Q: What does r2SCAN+rVV10 give for Si2H6 adsorbed on bare monoclinic ZrO2(-111) (coverage 0.75 per nm², intact) (remark: at best metastable, as a reacted form is lower in r2SCAN+rVV10; some Bader basins are ill defined)?
A: The total Bader charge summed over the adsorbate atoms, net of nuclear charge is 0.18 e.

Q: What does G0W0@r2SCAN + r2SCAN relaxation energies give for Cl(As) in cubic BAs (remark: not converged with the cell's size; not checked against measurements)?
A: The transition level ε(2+/+) measured from the VBM is 0.49 eV.

Q: What does PW6B95-D3(BJ)//ωB97X-D3(BJ) give for the gas-phase reaction GeCl₄ + HI → GeCl₃I + HCl (remark: the same calculation in ωB97M-V missed its lab check on activation energies)?
A: The H(TS) − H(separated reactants) at 298 K on the singlet (S = 0) surface is 129.0 kJ mol⁻¹.

Q: What does scalar-relativistic MP2 give for an isolated pair of neutral Cr and As atoms (lowest electronic state found, head-on collision, by centre-of-mass energy) (remark: not checked against measurements)?
A: The closest-approach distance at 1 eV is 1.828 Å, the closest-approach distance at 3 eV is 1.717 Å, the closest-approach distance at 30 eV is 1.273 Å, the closest-approach distance at 100 eV is 1.007 Å, the closest-approach distance at 300 eV is 0.775 Å and the closest-approach distance at 1000 eV is 0.540 Å.

Q: What does r2SCAN-D4//ωB97X-D3(BJ) give for the ReO⁺ + NH₂ + 2e⁻ channel in electron ionization of gas-phase ReO(NH₂) (remark: not checked against measurements; a ground state's spin is unsure)?
A: The 0 K thermochemical limit for the reaction is 12.62 eV.

Task: estimate the r2SCAN+rVV10 result for an O atom (in C3H9GeO3; bonded to C and Ge) of reacted Ge(OMe)4 (split into C3H9GeO3 (on Cu) and CH3O (on Cu)) on pristine Cu(111) (adsorption density 1.14 nm⁻²) (remark: other products may be lower).
Answer: r(O-C) 1.42 Å, r(O-Ge) 1.79 Å and z − z(top heavy atom of the adsorbate-free surface) 3.8 Å

Q: What does HSE give for the V(Si)–Zr(Si) center in alpha-quartz SiO₂ (P3₂21) (charge -1, spin 1/2, about C1 symmetry, nucleus: O with 1 Si at 1.59 Å and 1 Zr at 2.10 Å, part of the defect, 2.66 Å from the atom with the most spin)?
A: The a_iso(¹⁷O) is -6.72 MHz, the ¹⁷O dipolar hyperfine coupling T (A∥ = a_iso + 2T) is -4.53 MHz, the quadrupolar coupling constant χ of oxygen-17 is -3.74 MHz, the EFG asymmetry parameter η is 0.30, the spin-up minus spin-down electron count in the atom's Voronoi cell is 0.024 electrons and the net s-electron spin within the atom's projector augmented-wave sphere is 0.001 electrons.

Q: What does r²SCAN give for W at the fcc Rh Σ5 (210)[001] symmetric tilt GB (replacing rhodium 1.1 Å from the grain-boundary plane, one solute atom for every 0.81 nm²) (remark: this method missed its lab check)?
A: The segregation energy ΔE_seg from a bulk Rh substitutional site (negative if bound) is -0.03 eV.

Q: What does ωB97X-D3(BJ) give for gaseous InMeI2⁺ (doublet, cation of: diiodo(methyl)indium)?
A: The net Hirshfeld charge on the In atom is 0.66 e, the Hirshfeld charge on the CH₃ ligand is 0.04 e, the Hirshfeld charge per I atom is 0.15 e, the Hirshfeld spin population on the In atom is 0.01, the integrated Hirshfeld spin density on the methyl group is 0.00 and the Hirshfeld spin population ρ_spin of each I is 0.50.

Q: What does GGA-PBEsol give for Sb(Al) in AlN (charge state +2)?
A: The Sb-N bond length (3 nearest N atoms) is 1.98 Å, the stretching force constant between antimony and each of its 3 nearest nitrogen atoms is 16.5 eV/Å², the distance between Sb and its 4th closest N neighbour is 2.01 Å and the bond-stretching force constant k between Sb and its 4th closest N atom is 14.3 eV/Å².

Q: What does rev-vdW-DF2 on r2SCAN+rVV10 geometries give for the reaction Si-C + H2 → Si-H + H-C of one molecule with one Si-C bond in amorphous SiBCN with 8% H (modelled as Si28B24N54C8H10) (at one 1.77 Å bond picked for a low transition state and for a low product, with the attacked Si bonded to 2 N and 1 C, and the leaving C to 1 B and 2 Si at angles of 110° and 117° to the bond) (remark: barely checked against measurements; the glass is a bond-switching model; other bonds change too; this glass's gap and easiest reactions may be those of defects; probably about 0.2 eV too low, to judge by coupled cluster on molecules; the attacked bond doesn't fully break)?
A: The E_TS (vs. free gas + empty glass) is 0.87 eV and the activation energy E_a from the lowest-energy pre-reaction state at the bond is 1.01 eV.

Q: What does RPBE//rev-vdW-DF2 give for SiH2Br2 adsorbed on Si-terminated HfSi(210) (axes b < c < a) (remark: the same calculation in rev-vdW-DF2 missed its lab check; some starts fell apart, so it may be short-lived)?
A: The adsorption energy (negative values indicate binding) is -0.88 eV and the E_f [HBr(g)/SiH₄(g)/H₂(g) reference] is -2.26 eV.